## HfSn3O8 [Pm]
hybrid DFT (HSE06) results
computed E$_g$ (direct): 4.134 eV

## ilmenite cadmium metastannate [R$\bar{3}$, #148]
hybrid DFT (HSE06) results
computed E$_g$ (direct): 2.880 eV
lab value: band gap 3.07 eV (ilmenite)

## Ba4SbICl4 [Cm], +1.5% uniaxial strain along [010], other dimensions held
hybrid DFT (HSE06) results
computed E$_g$ (direct): 2.388 eV

## Ag2SnCdCl6 [R3]
DFT (r2SCAN) results
computed E$_g$ (direct): 3.223 eV

## SrNiSO$_6$ [P312, #149]
hybrid DFT (HSE06) results
computed E$_g$ (direct): 3.188 eV
polycrystalline shear modulus in the Voigt-Reuss-Hill approximation: 70.38 GPa
isotropic Young's modulus in the Voigt–Reuss–Hill (VRH) scheme: 180.0 GPa
single-crystal elastic constant C11: 303.3 GPa
single-crystal elastic constant C12: 106.7 GPa
single-crystal elastic constant C13: 65.96 GPa

## MgZn$_3$S$_2$Se$_2$ [R3m, #160], uniaxially strained by +0.5% along [0001]
BEEF-vdW results
computed E$_g$ (direct): 1.410 eV

## YIn3O6 [R3]
DD-RSH-CAM results
computed E$_g$ (direct): 4.735 eV

## Be$_4$Zn$_4$S$_7$Se [P3m1, #156]
hybrid DFT (HSE06) results
computed E$_g$ (direct): 4.134 eV

## Sn2S3Se [C2/m]
HISS results
computed E$_g$ (direct): 1.814 eV

## Ga$_2$Al$_3$P$_5$ [C2, #5]
DFT (r2SCAN) results
computed E$_g$ (direct): 2.420 eV

## InAlCl6 [C2], +1% biaxial strain in the (001) plane
HSE06+D3 results
computed E$_g$ (direct): 5.332 eV
energy relative to the unstrained structure: 0.975 meV per atom
average in-plane stress (tensile positive): 0.742 GPa

## Pb$_4$ZnS$_5$ [I4, #79]
optB86b-vdW results
computed E$_g$ (direct): 1.272 eV